{"formula": "pristine copper (111) substrate", "case": "Mo atom (in C5MoO5; bonded to 5 C, and to 2 Cu of the surface) of the adsorbed product of the step Mo(CO)6 → Mo(CO)5* + CO*, coverage 1.14 per nm²", "xc": "r2SCAN ΔSCF on r2SCAN+rVV10 geometries", "remark": "its lab check passed, but had no case like this; its calibration, in a metal, may not carry over; the product may have lower forms; less sure for a transition metal in a compound", "binding energy Eb of the molybdenum 3d5/2 level with respect to the Fermi energy after calibration to one experimental line [eV]": 227.96}